Simulation summary

1. 4H-silicon carbide, carbon-site fluorine neighboring silicon-site germanium, 4H polytype, charge 0, spin 1/2, on the hexagonal site of Si and the quasi-cubic site of C, about C1 symmetry, nucleus: Si with 4 C at 1.89 to 1.90 Å, 2.66 Å from the atom with the most spin: DFT-HSE06 (remark: the isotropic part lacks core polarization) weakest principal silicon-29 hyperfine coupling -15.8 MHz, median-magnitude eigenvalue of A(²⁹Si) -15.9 MHz, ²⁹Si HF tensor principal value Aii (largest in magnitude) -21.6 MHz
2. the reaction Ir(hfac)* + H* → Ir* + Hhfac* on Ir(100), Hhfac: hexafluoroacetylacetone (enol), hfac: hexafluoroacetylacetonate: harmonic transition-state theory on r2SCAN+rVV10//rev-vdW-DF2 (remark: the same calculation in rev-vdW-DF2 missed its lab check on barriers; only an estimate, as no saddle converged) log10 of the forward rate constant in s⁻¹ at 200 °C, per site at unit coverages -2.5, log10 of the forward rate constant in s⁻¹ at 300 °C, per site at unit coverages 0.4, log10 of the forward rate constant in s⁻¹ at 400 °C, per site at unit coverages 2.4, log10 of the site-normalized backward rate constant in s⁻¹ at unit coverages, 300 °C 2.8
3. second saddle point on the aqueous H2SO5 oxidation pathway of the Si-Ge bond of Si(OH)3-GeH3, a cluster model of SiGe, 3 further explicit waters, etchant at 1 mol/L, its parts already together, multistep oxidation; at this point: Ge-O forms, Si-Ge breaks, O-O breaks and 2 H transfers: B3LYP-D4/C-PCM interatomic distance r(Si-Ge) for the bond to the departing group 2.477 angstrom, unsigned wavenumber of the imaginary mode 461 cm⁻¹
4. amorphous indium-gallium oxide (1:1 In:Ga), In atom (neighbours O at 2.14, 2.14, 2.15, 2.15 and 2.19 Å; nearest metal Ga at 3.02 Å; 7.16 Å from the defect) at an O vacancy holding one H (charge 0; as H on metal; the missing O was bonded to 1 In and 2 Ga; nearest metals Ga at 1.8 Å, In at 2.1 Å, Ga at 2.8 Å, In at 3.5 Å and Ga at 3.7 Å): LAK on r2SCAN geometries (remark: a learned potential made the glass; it may ionize in a larger cell; this form is never the stable one in HSE06) s-projected atomic spin population (PAW sphere) 0.003 electrons, np↑ − np↓ within the atomic PAW sphere 0.001 electrons, d-orbital spin population in the atom's PAW sphere 0.000 electrons
5. zinc-blende GaAs (F-43m), Bi on Ga's site, in its lowest form at each charge: DD-r2SCAN (2+/1+) CTL above the VBM 0.24 eV, dε(+2/+1)/dP, referenced to the VBM 5 meV/GPa, pressure coefficient of EC − ε(+2/+1) 108 meV/GPa
6. GeS2 (amorphous), reaction Ge-S + H2 → Ge-H + H-S of one molecule with one Ge-S bond, attack on the Ge of an GeS4 unit at one 2.25 Å bond chosen for a low saddle point, leaving S shared by 2 Ge with a bridging angle of 104°: r2SCAN+rVV10 (remark: a learned potential made the glass) theoretical zone-center band gap of the bare supercell before adding the molecule 1.50 eV, theoretical Γ-point band gap of the product supercell 1.55 eV
7. a-Ga2O3, Ga atom (neighbours O at 1.87, 1.88, 2.00 and 2.08 Å; H at 1.77 Å; nearest metal Ga at 2.87 Å; 1.77 Å from the defect) at an O vacancy holding two H (charge +2; as one H on metal and a hydroxyl; the missing O was bonded to 3 Ga; nearest metals Ga at 1.8 Å, Ga at 1.8 Å, Ga at 2.3 Å, Ga at 2.9 Å and Ga at 3.3 Å): r2SCAN ΔSCF (remark: not checked against measurements; a learned potential made the glass; without the cell's charged background, about 0.2 eV higher per unit of positive charge) Ga 2p binding energy relative to the average for gallium in the defect-free film 0.61 eV
8. m-hafnium oxide, hafnium-site tungsten neighboring the oxygen vacancy, charge +2, spin 1, on the O site with 3 Hf at a mean 2.08 Å, about C1 symmetry, nucleus: O with 1 W at 2.02 Å and 3 Hf at 2.19 to 2.32 Å, 2.02 Å from the atom with the most spin: DFT-HSE06 Np↑ − Np↓ in the atom's PAW sphere 0.025 electrons